Crystal, Symmetry, System, Method, Remark, Result
TaGeW₂Si₂, Amm2, under an applied pressure of 15 GPa, HSE06, -, N(E) within ~0.2 eV of EF 0.427 states/eV per atom
AuRh₇, Fm3̄m, -, MS-PBEl, -, N(E) within ~0.2 eV of EF 1.448 states/eV per atom
Sn₂CuNi₄Sb, I4/mmm, -, HISS, "doubtful: the k-mesh, or the interpolation on it, may be too coarse", N(E) within ~0.2 eV of EF 0.345 states/eV per atom
WNbGe₂Si₂, C2/m, +1.6% (001) biaxial strain, revTPSS, -, N(E) within ~0.2 eV of EF 0.256 states/eV per atom
Hf₂SnS₅Te, P3m1, -, MS2, -, N(E) within ~0.2 eV of EF 0.334 states/eV per atom
CdMn₃Ge₂, P6/mmm, -, HSE06, -, N(E) within ~0.2 eV of EF 0.358 states/eV per atom; spin polarization around the Fermi energy -50.31 %; largest on-site spin moment 3.529 Bohr magnetons
PtMoTiSi₃, Amm2, "uniaxial strain ∥ [001]: +2.4%, transverse dimensions constant", PBEsol, -, N(E) within ~0.2 eV of EF 0.610 states/eV per atom; E(ε) − E(0) 4.332 meV atom⁻¹; uniaxial stress σ (positive in tension) 4.034 GPa
Ge₃S₄Te₂, P3̄m1, -, TPSS, -, N(E) within ~0.2 eV of EF 0.511 states/eV per atom
AlPt₃CuTi, Amm2, -, PBEsol, -, N(E) within ~0.2 eV of EF 0.584 states/eV per atom
FeCrH, Pmma, -, PBEsol, -, N(E) within ~0.2 eV of EF 0.775 states/eV per atom; GH 187.0 GPa; Young's modulus (Voigt–Reuss–Hill average) 461.3 GPa; polycrystalline Poisson's ratio ν (Hill average) 0.234; vL (polycrystal) 8.247 km s⁻¹; transverse acoustic velocity vT in polycrystalline form 4.862 km s⁻¹
V₂Hf₂SiGe, I4mm, -, GAM, -, N(E) within ~0.2 eV of EF 0.516 states/eV per atom
Zn₂CuRu, Fm3̄m, -, PBEsol+SOC, -, N(E) within ~0.2 eV of EF 0.314 states/eV per atom; average vF 5.942 10⁵ m/s
HgCd₂Te₃, I4/mmm, -, PBEsol, -, N(E) within ~0.2 eV of EF 0.480 states/eV per atom
ZrVS₂Se₂, P3̄m1, -, rev-vdW-DF2, "doubtful: the average over energy may be far from the value at the Fermi level itself, and can even change the other way", N(E) within ~0.2 eV of EF 0.345 states/eV per atom; spin polarization around the Fermi energy 52.27 %
Zr₄HfCN₄, R3m, +1% axial strain in the [11̄00] direction, rMS-RPBEl, -, N(E) within ~0.2 eV of EF 0.305 states/eV per atom
Hf4Zr4CN, C2/m, -, WC, -, N(E) within ~0.2 eV of EF 0.809 states/eV per atom
CdSe₂, Fm3̄m, -, vdW-DF3-opt1, -, N(E) within ~0.2 eV of EF 0.754 states/eV per atom; average vF 7.012 10⁵ m/s
Ag₃Li, Pm3̄m, in the unit cell of PtAg₃, PBEsol, -, N(E) within ~0.2 eV of EF 0.276 states/eV per atom; average vF 9.788 10⁵ m/s; GH 29.25 GPa; Young's modulus (Voigt–Reuss–Hill average) 78.36 GPa; elastic stiffness constant C11 102.6 GPa; elastic stiffness constant C12 70.57 GPa
NaCl-type HgO, -, under an applied pressure of 16 GPa, r2SCAN, -, N(E) within ~0.2 eV of EF 0.333 states/eV per atom; average vF 3.277 10⁵ m/s
LaSr₅, P4/mmm, -, WC, -, N(E) within ~0.2 eV of EF 1.394 states/eV per atom
PdAu2In2, P-3m1, -, HSE03, -, N(E) within ~0.2 eV of EF 0.327 states/eV per atom
UAg2Ge2, I4/mmm, -, r²SCAN+SOC, -, N(E) within ~0.2 eV of EF 0.491 states/eV per atom; largest on-site spin moment 2.520 Bohr magnetons; largest magnitude of the atomic orbital moment μL 1.331 Bohr magnetons
PdNi3Au3In3, P3m1, -, revTPSS, "doubtful: the average over energy may be far from the value at the Fermi level itself, and can even change the other way", N(E) within ~0.2 eV of EF 0.519 states/eV per atom
Rh3Pb2S2, R-3m, +1.6% biaxial strain in the (0001) plane, r2SCAN, -, N(E) within ~0.2 eV of EF 0.592 states/eV per atom; E(ε) − E(0) 5.532 meV atom⁻¹; ⟨σ∥⟩ (tension positive) 2.639 GPa
Hf₂C₃, Cmcm, in the unit cell of Hf₂B₃, PBEsol, -, N(E) within ~0.2 eV of EF 0.261 states/eV per atom
MoNbN₂, P3̄m1, -, WC, -, N(E) within ~0.2 eV of EF 0.407 states/eV per atom; average vF 5.938 10⁵ m/s
AlAg₃Co₄, Cm, ferromagnetically ordered, r2SCAN, -, N(E) within ~0.2 eV of EF 0.505 states/eV per atom; spin polarization around the Fermi energy -43.70 %; largest on-site spin moment 1.957 Bohr magnetons
MnRu3Co, I4mm, -, PBEsol, not the ground state, N(E) within ~0.2 eV of EF 1.228 states/eV per atom; spin polarization around the Fermi energy 2.72 %; largest on-site spin moment 0.891 Bohr magnetons
Ru₇Ir, Fm3̄m, shear strain of +2.25% between the [110] and [001] directions, LDA, -, N(E) within ~0.2 eV of EF 1.009 states/eV per atom
TaMoN, P4/nmm, -1% uniaxial strain along [001], PBEsol, -, N(E) within ~0.2 eV of EF 0.269 states/eV per atom; E(ε) − E(0) 1.911 meV atom⁻¹; uniaxial stress σ (positive in tension) -4.959 GPa
SmYCo, Immm, -, PBEsol, doubtful, N(E) within ~0.2 eV of EF 3.653 states/eV per atom; spin polarization around the Fermi energy 77.92 %; largest on-site spin moment 5.540 Bohr magnetons
PbPd₂Sc₂, P4/mbm, -1.5% (110) biaxial strain, PBEsol, doubtful, N(E) within ~0.2 eV of EF 0.472 states/eV per atom